Computed values

Within r²SCAN (VASP), interstitial H at the intrinsic stacking fault on (111) in Ru in Fm-3m is found to have a Bader charge on H at the most stable fault site of -0.2 e, a closest hydrogen–ruthenium contact at the energetically preferred site inside the fault of 1.903 angstrom, a Bader charge of H far from the fault of -0.2 e, a shortest H–Ru bond length far from the fault of 1.941 angstrom and a relaxation volume at a bulk-like site far from the fault plane of 2.2 Å³.